Calculated properties

Rh5RuAl6 [Cmmm, No. 65] | DFT (PBEsol) | elastic-constant Debye temperature TD 544.8 K
Cd2ZnHgTe4 [Pmm2, No. 25] | MACE-MPA-0 (machine-learned potential) | elastic-constant Debye temperature TD 157.5 K
HfAu5 [Cmmm] | DFT (PBEsol) | elastic-constant Debye temperature TD 177.2 K
CsCl-type PuSe | DFT (r2SCAN) | elastic-constant Debye temperature TD 211.9 K
NbB4 [Immm, No. 71] | DFT (PBEsol) | elastic-constant Debye temperature TD 1003 K
CuAl3P2S2 [P-4m2] | DFT (r2SCAN) | elastic-constant Debye temperature TD 479.0 K
WCo2Zn [P4/mmm, No. 123] | DFT (r2SCAN) | elastic-constant Debye temperature TD 430.6 K
MoVSi [Pnma] | DFT (PBEsol) | elastic-constant Debye temperature TD 532.2 K
CdH2F4 [Fddd, No. 70] | DFT (PBEsol) | elastic-constant Debye temperature TD 344.9 K
Ti5In3 [Cmmm, No. 65] | hybrid DFT (HSE06) | elastic-constant Debye temperature TD 355.3 K
Ti2Ag3 [Cmcm, No. 63] | PET-OMat-S (machine-learned potential) | elastic-constant Debye temperature TD 272.6 K
Mg2STe [Pmc2_1, No. 26] | DFT (r2SCAN) | elastic-constant Debye temperature TD 252.5 K
Hf2TiO [Cc] | hybrid DFT (HSE06) | elastic-constant Debye temperature TD 356.9 K
TiV4Mo [Cmmm, No. 65] | DFT (r2SCAN) | elastic-constant Debye temperature TD 395.3 K
PbGe4O9 [C2, No. 5] | DFT (PBEsol) | elastic-constant Debye temperature TD 388.5 K
SrLu2HfO6 [R-3, No. 148] | DFT (r2SCAN) | elastic-constant Debye temperature TD 388.8 K